Simulation summary

HSE run on rock-salt PbSe (Fm-3m), Sr on Pb's site finished: distance from the Sr atom to its nearest neighbour, Se (charge 0) = 3.07 Å, displacement of the Sr atom from the lattice site (charge 0) = 0.00 Å